Computed values

Mg-In-Sn compound Mg3In2Sn6 [P-1, triclinic] / r²SCAN / calculated band gap E_g: 0.00 eV
Ru2Sb3P [Pm, monoclinic] / r2SCAN shifted to the HSE06 gap / refractive index along the b axis at 589 nm: 4.47 / refractive index at 25° from [001] at a wavelength of 589 nm: 4.80 / RI at 589 nm (vibration direction 23° from a): 5.06
La-Au-Al compound La8Au2Al [Imm2, orthorhombic] / r²SCAN / absorption cross section per particle volume (C_abs/V) for a small sphere immersed in water, 400 to 700 nm: 18 μm²/μm³ / absorption cross section per particle volume (C_abs/V) for a small sphere immersed in water, 700 to 1350 nm: 3.9 μm²/μm³
CsScP2Se7 [C2, monoclinic] / r2SCAN+rVV10 / energy above the convex hull: 0.0 meV atom⁻¹ / E_coh per atom: 3.62 eV/atom / theoretical density: 4.09 g/cc
Na2PtH2 [I4/mmm] / HSE06 / calculated band gap E_g: 0.00 eV
yttrium magnesium sulfide (Y4MgS7) [Cm, monoclinic] / r²SCAN / distance between the nearest magnesium and sulfur atoms: 2.54 angstrom / distance between the nearest yttrium and sulfur atoms: 2.66 angstrom
calcium titanium oxide (CaTiO3) [P21/c, monoclinic] / HSE06 / calculated band gap E_g: 5.30 eV [expt.: CaTiO3 (Pnma): band gap 3.5 eV (powder)]
KBe2F5 [C2] / r²SCAN / density-of-states mass of conduction electrons: 0.62 mₑ / conduction-band effective DOS at 300 K: 1.2e+19 cm⁻³ / energy difference between the first and second conduction bands: 3.51 eV / hole eff. mass: 9.6 mₑ / hole DOS effective mass: 17 mₑ / effective density of states in the valence band at 300 K: 1.7e+21 cm⁻³
cobalt manganese sulfide (Co2MnS4) [Fd-3m, cubic] / HSE06 / calculated band gap E_g: 1.80 eV
V2MnIr2CuGa2 [P-4m2, tetragonal] / r²SCAN / principal component of the electric field gradient at the vanadium site: 1.15 ×10²¹ V/m² / electric field gradient asymmetry η at the vanadium nucleus: 0.98 / magnitude of C_Q(V): 1.45 MHz / position of the highest-frequency peak in the vanadium NQR spectrum: 0.279 MHz / principal component of the electric field gradient at the manganese site: 0.12 ×10²¹ V/m² / electric field gradient asymmetry η at the manganese nucleus: 0.00
Y-Rh-Ir compound YRh2Ir [R-3m, rhombohedral] / r²SCAN / Y 4d partial density of states at the Fermi level per eV per Y atom: 0.33 / Rh 4d partial density of states at the Fermi level per eV per Rh atom: 0.85 / Ir 5d partial density of states at the Fermi level per eV per Ir atom: 1.29
Ti-Ir-Pd-Ga compound Ti2IrPdGa2 [P-6m2, hexagonal] / r²SCAN / density of states at the Fermi level: 0.68 per eV per atom